Within HSE06 hybrid DFT, an O vacancy near the interface of amorphous SiO2 on amorphous InGaZnO4 (model 2) (1.2 Å into the amorphous InGaZnO4 from interface 1, total charge 0, reaction: the O vacancy + H2 → 2 H on its cations) (remark: one path at one site in one model; an end point may not be fully relaxed; not checked against measurements) is found to have a ΔEIS vs. neutral site + H2(g) of 0.23 eV and a TS energy referenced to the separated reactants, neutral site and gas-phase H2 of 1.33 eV.
Within HISS, ordinary Al–O bond in the vicinity of the interface of amorphous Al2O3 on amorphous InGaZnO4 (0.3 Å into the amorphous InGaZnO4 from interface 1, total charge 0, reaction: among the atoms of Al-O + H2, a step that breaks In-O, Zn-O, Zn-O and H-H and forms Zn-O, Zn-H, Zn-O and O-H) (remark: one path at one site in one model; not checked against measurements) is found to have a ΔEIS vs. neutral site + H2(g) of 0.38 eV and an energy of the final state with respect to the neutral site plus free H2 of 1.29 eV.